## Ca3Mg4Ir3 [Im-3m]
a learned potential, at 300 K with vibrations, on a structure that the potential relaxed and DFT didn't results
vibrationally corrected equilibrium volume at 300 K (machine learning interatomic potential): 22.58 Å3/atom

## rhombohedral DyMg5CuAg3 [R3m]
a learned potential, at 300 K with vibrations, on a structure that the potential relaxed and DFT didn't results
vibrationally corrected equilibrium volume at 300 K (machine learning interatomic potential): 19.71 Å3/atom

## cubic La4AlSe3 [Pm-3m]
a learned potential, at 300 K with vibrations, on a structure that the potential relaxed and DFT didn't results
vibrationally corrected equilibrium volume at 300 K (machine learning interatomic potential): 28.71 Å3/atom

## cubic KCaAsO3 [P2_13]
a learned potential, at 300 K with vibrations, on a structure that the potential relaxed and DFT didn't results
vibrationally corrected equilibrium volume at 300 K (machine learning interatomic potential): 17.98 Å3/atom